Compound; Symmetry; System; Method; Remark; Result
gaseous HfCpF3; -; name: (cyclopentadienyl)trifluorohafnium; ωB97X-D3(BJ); -; E_ZPE 2.479 eV
gaseous Ta(NEt)H3; -; name: (ethylimido)trihydridotantalum; ωB97M-V without VV10//ωB97X-D3(BJ); -; molecular dipole moment 0.31 D
Cr3Si-type V₃As; -; geometry optimized at the r²SCAN level; r2SCAN + Boltzmann transport with a constant mean free path; not checked against measurements; "transverse ordinary magnetoresistance Δρ/ρ0 (three-axis mean, B × mean free path = 100 T·nm) 4.6 %; transverse ordinary magnetoresistance Δρ/ρ0 (three-axis mean, B × mean free path = 1000 T·nm) 96 %; orbital Δρ/ρ (B ∥ I, three-axis average, Bℓ = 100 T nm) 1.4 %; orbital Δρ/ρ (B ∥ I, three-axis average, Bℓ = 1000 T nm) 17 %"
short-circuited Pt(110)/wurtzite Al₀.₆₇Sc₀.₃₃N(0001)/Pt(110) capacitor; -; thickness 8 cation planes, cation-ordered alloy (zigzag chains of the less abundant cation), fcc-Pt strained in plane to the ferroelectric, atomically sharp interfaces, monodomain; r2SCAN+rVV10; "not checked against measurements; the electrode is strained by up to 6.5%"; out-of-plane electric field Ez inside the film (negative if antiparallel to P) -0.9 MV/cm
zincblende InP; F4̄3m, cubic; erbium at the indium position, zero net charge; r2SCAN; -; "Er–P distance to the 4 nearest P neighbors 2.66 angstrom; stretching force constant between erbium and each of its 4 nearest phosphorus atoms 6.4 eV/Å²"
clean Mo(110); -; "reaction HfCpCl3 → C5H4Cl3Hf* + H* (by C-H scission; HfCpCl3 = trichloro(cyclopentadienyl)hafnium), lateral cell area: 1.12 nm²"; RPBE//r2SCAN+rVV10; "r2SCAN+rVV10 missed its lab check on barriers; a lower path may exist; other bonds change too"; energy of the transition state with respect to the separated reactants -0.11 eV
intermediate in the aqueous oxidation of the Si-H bond of Si(SiH3)(PH2)(OH)-H (a cluster model of silicon with phosphorus) by H2O2; -; "3 further explicit waters, etchant at 1 mol/L, multistep oxidation; at this point: adduct"; ωB97M-V/SMD//B3LYP-D4; -; "Wiberg bond index of the Si–H bond to the leaving group 0.78; IAO-derived charge of the silicon center 0.89 e; IAO atomic charge on the departing H atom -0.27 e"
the gas-phase reaction TiCp2(OEt)2 → TiCp2(OEt) + OEt; -; -; a collision-limit estimate on CCSD(T)//PBE0-D3(BJ); not checked against measurements; "common logarithm of an upper bound on the high-pressure-limit rate constant in s⁻¹ at 200 °C -12.5; common logarithm of an upper bound on the high-pressure-limit rate constant in s⁻¹ at 300 °C -6.6; common logarithm of an upper bound on the high-pressure-limit rate constant in s⁻¹ at 400 °C -2.5"
GeS₂ (amorphous); -; reaction Ge-S + H2O → Ge-OH + H-S of one molecule with one Ge-S bond, scission of a representative 2.23 Å bond, with 4 S around the attacked germanium and 2 Ge subtending 109° at the leaving sulfur; r2SCAN on r2SCAN+rVV10 geometries; "barely checked against measurements; a learned potential made the glass; probably about 0.2 eV too low, to judge by coupled cluster on molecules"; transition-state energy relative to the gas-phase molecule and pristine glass 0.95 eV
gas-phase dissociative electron attachment e⁻ + SiH2(OSiMe3) → SiH2⁻ + OSiMe3; -; -; CCSD(T)//ωB97X-D3(BJ); not checked against measurements; thermochemical threshold Eth(0 K) 3.47 eV
H-terminated Si(100)-(2×1), one H per surface dimer atom; -; reaction Si-H* + Ru(C6H6)(chd) → Si-Ru(chd)(C6H6·H)* (Ru(C6H6)(chd) = (benzene)(1,3-cyclohexadiene)ruthenium), 1.18 nm² periodic slab, gas held at 10 Pa; transition-state theory on optB88-vdW//r2SCAN+rVV10; "r2SCAN+rVV10 missed its lab check on sticking probabilities; a higher saddle may lie on the way; a lower path may exist; an unconfirmed saddle; the product can fall back, so it assumes a further step that takes 1 s"; "log10 of the net turnover frequency in s⁻¹ at 150 °C, neglecting competing reactions -8.8; log10 of the net turnover frequency in s⁻¹ at 250 °C, neglecting competing reactions -10.0; log10 of the net turnover frequency in s⁻¹ at 350 °C, neglecting competing reactions -10.8; log10 of the net turnover frequency in s⁻¹ at 450 °C, neglecting competing reactions -11.4"
the gas-phase reaction TaF4(NEtMe) → TaHF4 + MeN=CHMe; -; -; transition-state theory on ωB97M(2)//PBE0-D3(BJ); "not checked against measurements; the saddle lies below the separated products"; "decadic logarithm of k∞ in s⁻¹ at a temperature of 200 °C -5.9; decadic logarithm of k∞ in s⁻¹ at a temperature of 300 °C -2.6; decadic logarithm of k∞ in s⁻¹ at a temperature of 400 °C -0.3"
first intermediate in the aqueous cleavage of the Si-O bond of Si(OH)2F-OSi(OH)3 (a cluster model of SiO2) by two HF; -; "3 further explicit waters, etchant at 1 mol/L, its parts already together, associative path; at this point: adduct"; ωB97M-V/SMD//B3LYP-D4; -; "Wiberg bond index of the Si–O bond to the leaving group 0.64; IAO-derived charge of the silicon center 1.96 e; IAO atomic charge on the departing O atom -1.02 e"
free-standing (01-11) film of 6 cation layers cut from hexagonal (P-3m1) La2O3; -; indexed with a = 3.9 Å, b = 3.9 Å, c = 6.1 Å, clean slab biaxially strained by -2%; HSE06 on r2SCAN+rVV10 geometries; not checked against measurements; "γ_surf (mean of both faces, relative to the equally strained crystal) 0.64 J m⁻²; energy relative to the bulk hexagonal (P-3m1) phase without strain 189.3 meV per cation; energy of the equally strained crystal that it was cut from relative to the bulk hexagonal (P-3m1) phase without strain 14.2 meV per cation; magnitude of the vacuum-level offset between the two faces 0.00 eV"
surface reaction cyclo[CH₂CH₂CH₂CH₂CH₂CH₂]* → cyclo[CH₂CH₂CH₂CH₂CH₂CH]* + H* on a CsCl-type RuSi(110) surface terminated by both Ru and Si; -; -; r2SCAN+rVV10//rev-vdW-DF2; the same calculation in rev-vdW-DF2 missed its lab check; "forward activation barrier from the adsorbed reactant 1.10 eV; transition-state energy relative to the gas-phase reactant 0.45 eV"
bare α-quartz SiO2(0001), closed by siloxane bridges; -; etch step (*O)4Si + HF(g) → (*O)3SiF + *OH (HF breaking the Si-O back bond), lateral cell area of 1.44 nm²; transition-state theory on ωB97M-V//r2SCAN+rVV10; "r2SCAN+rVV10 missed its lab check on barriers; a higher saddle may lie on the way"; "log10 of the rate of passing over the activation barrier in s⁻¹ per available site, gas reactant at 1 Torr, 25 °C -24.6; log10 of the rate of passing over the activation barrier in s⁻¹ per available site, gas reactant at 1 Torr, 250 °C -13.2; log10 of the rate of passing over the activation barrier in s⁻¹ per available site, gas reactant at 1 Torr, 600 °C -7.0; base-10 logarithm of the forward rate constant in s⁻¹ at 25 °C, with the adsorbed state as the initial state -18.8; base-10 logarithm of the forward rate constant in s⁻¹ at 250 °C, with the adsorbed state as the initial state -6.1"
SiH4 adsorbed on a free monolayer of MoSe2; -; coverage 0.66 per nm², intact; r2SCAN+rVV10; not checked against measurements; E_slab+ads − E_slab − E_ads,free -0.18 eV
reaction CClI₃(g) + e⁻ → CI₃⁺(g) + Cl⁻(g) + e⁻; -; -; r2SCAN-D4//ωB97X-D3(BJ); not checked against measurements; thermochemical threshold Eth(0 K) 6.46 eV
B₄C; Cm, monoclinic; antimony at the carbon position, 2a site, CN = 6 (B), d_avg = 1.74 Å; HSE06; -; "shortest Sb–B separation, defect charge +1 1.93 angstrom; magnitude of the Sb displacement from its lattice site for defect charge +1 0.30 angstrom; shortest Sb–B separation, defect charge -1 1.98 angstrom; magnitude of the Sb displacement from its lattice site for defect charge -1 0.39 angstrom"
amorphous InGaZnO4 (cooled at 3 K/ps); -; "O atom (bonded to 1 In and 3 Zn; 3.87 Å from the defect) at an O vacancy holding two H (charge +2; as one H on metal and a hydroxyl; the missing O was bonded to 3 Ga; nearest metals Ga at 1.6 Å, Ga at 2.1 Å, Ga at 2.7 Å, Ga at 2.9 Å and In at 3.4 Å)"; r2SCAN; "not checked against measurements; a learned potential made the glass; includes a lasting rearrangement of the glass; without the cell's charged background, about 0.2 eV higher per unit of positive charge; with the core hole its sign may differ"; "initial-state O 1s core-level shift (CLS) from the mean O binding energy in the defect-free film 0.18 eV; O 1s BE shift (initial state only, same atom, defective minus pristine) -0.08 eV"
process H₂O + GeF₃(SiH₃) → GeF₃(OH) + SiH₄ in the aqueous phase; -; solutes in molecular (undissociated) form, 1 M in pure water, implicit solvation only; ωB97M-V/C-PCM//B3LYP-D4; checked against only a few measurements; ΔG_rxn at 25 °C 4.0 kJ/mol
electron-attachment-induced fragmentation of vapor-phase SiH₃(OAc) into SiH₂(OAc)⁻ and neutral H; -; -; CCSD(T)//ωB97X-D3(BJ); not checked against measurements; thermochemical threshold Eth(0 K) 2.28 eV
the reaction Al(CH3)2F* → Al(CH3)2* + F* on W(110); -; -; r2SCAN+rVV10//rev-vdW-DF2; "this method puts whole depositions too far uphill; a bond is so stretched that an adsorbate may be little more than its pieces"; reaction energy for separately adsorbed reactants and products 0.65 eV
gaseous SiF3Cl; -; name: chlorotrifluorosilane; r2SCAN-D4//ωB97X-D3(BJ); not checked against measurements; VDE (anion) 2.71 eV